α-cristobalite SiO2(101) with 4.9 single silanols per nm², surface O atom (bonded to Si, and to Al of the adsorbate; 0.4 Å below the adsorbate-free surface's top heavy atom) beside the adsorbed product of the step Al-O-H* + Hf(NMe2)4 → Al-O-Hf(NMe2)3* + HNMe2 (earlier: AlMe3 monomer binds at O-H and loses Me as CH4, then H2O replaces the grafted group's Me with OH, releasing CH4 (twice)), coverage 0.61 per nm² by HSE06 ΔSCF on r2SCAN+rVV10 geometries (remark: its lab check passed, but had no case like this; the product may have lower forms) → O 1s core-level binding energy (CLBE, from the surface's pre-adsorption vacuum level, aligned to one measured peak) 536.86 eV, ΔEB(O 1s) relative to the substrate line -1.09 eV
OH-terminated amorphous Al2O3 (7.2 OH nm⁻²), surface O atom (bonded to 2 Al, and to Al of the adsorbate; accepting an H bond from O; 1.3 Å below the adsorbate-free surface's top heavy atom) beside reacted Al(NMe2)3 (turned into C6H19AlN3 (with H from the slab, on Al and O)), coverage 0.90 × 10¹⁴ cm⁻² by PBEsol ΔSCF on r2SCAN+rVV10 geometries (remark: its lab check passed, but had no case like this; one small patch, and a learned potential made the glass; the surface is metastable, as it has a lower form; other products may be lower) → O 1s core-level binding energy (CLBE, from the surface's pre-adsorption vacuum level, aligned to one measured peak) 536.22 eV, ΔEB(O 1s) relative to the substrate line 0.18 eV
aminated monoclinic HfO2(001), with 3.8 bridging NH2 and 3.8 bridging OH per nm² by r2SCAN ΔSCF on r2SCAN+rVV10 geometries (remark: its lab check passed, but had no case like this; the surface is metastable, as it has a lower form) → oxygen 1s ionisation energy (interior line, approx. 5 Å below the surface, relative to vacuum, calibrated against a single measured line) 534.71 eV
OH-terminated amorphous InGaZnO4 (6.9 OH nm⁻²), surface O atom (bonded to H and Ga, and to Ga of the adsorbate; 0.3 Å below the adsorbate-free surface's top heavy atom) beside the adsorbed product of the step O-H* + O-GaMe2* → (O)2GaMe* + CH4 (earlier: GaMe3 binds at O-H and loses Me as CH4), coverage 0.86 × 10¹⁴ cm⁻² by PBEsol ΔSCF on r2SCAN+rVV10 geometries (remark: its lab check passed, but had no case like this; one small patch, and a learned potential made the glass; the surface is metastable, as it has a lower form; the product may have lower forms) → O 1s core-level binding energy (CLBE, from the surface's pre-adsorption vacuum level, aligned to one measured peak) 537.62 eV, ΔEB(O 1s) relative to the substrate line 2.98 eV
hydroxylated monoclinic ZrO2(-111), with 4.5 bridging OH per nm², surface O atom (bonded to 2 H and Zr; donating an H bond to Cl; 0.9 Å above the adsorbate-free surface's top heavy atom) beside reacted HCl (split into Cl (on Zr) and H (on O)), coverage 0.75 per nm² by HSE06 ΔSCF on r2SCAN+rVV10 geometries (remark: its lab check passed, but had no case like this; other products may be lower) → O 1s core-level binding energy (CLBE, from the surface's pre-adsorption vacuum level, aligned to one measured peak) 538.44 eV, ΔEB(O 1s) relative to the substrate line 3.81 eV
AlN(10-10) fully covered with Al-OH and N-H groups (one OH per top Al, one H per top N), surface O atom (bonded to Al, and to Si of the adsorbate; level with the adsorbate-free surface's top heavy atom) beside reacted SiCl4 (split into Cl3Si (on O) and Cl (with no bond to the surface)), coverage 1.08 × 10¹⁴ cm⁻² by HSE06 ΔSCF on r2SCAN+rVV10 geometries (remark: its lab check passed, but had no case like this; the surface is metastable, as it has a lower form; other products may be lower) → O 1s core-level binding energy (CLBE, from the surface's pre-adsorption vacuum level, aligned to one measured peak) 536.04 eV
amorphous HfO2 capacitor with TiN(001) electrodes and 5.2 excess O atoms per nm², O atom (bonded to 1 Si at 1.66 Å and 2 Hf at 2.09 to 2.17 Å; bonded to the added Si; 3.9 Å into the amorphous HfO2 from the electrode's outer plane) at Si on Hf's site (3.1 Å into the amorphous HfO2 from the electrode's outer plane) in a stack by r2SCAN ΔSCF (remark: atoms' shifts narrowly missed their lab check; one small model of the interface; the stack has a lower, rebuilt form; the oxide's binding energies are probably too high) → O 1s binding energy relative to the Fermi level, calibrated to one measured line 530.37 eV
pristine Ru(0001), O atom (in C4CrO4; bonded to C; one of 2 alike) of reacted Cr(CO)6 (split into C4CrO4 (on Ru) and 2 × CO (on Ru)), coverage 0.99 × 10¹⁴ cm⁻² by PBEsol ΔSCF on r2SCAN+rVV10 geometries (remark: its lab check passed, but had no case like this; other products may be lower; a charge-transfer final state, so the main line may lie higher) → O 1s binding energy (referenced to the Fermi level, calibrated to one measured line) 531.82 eV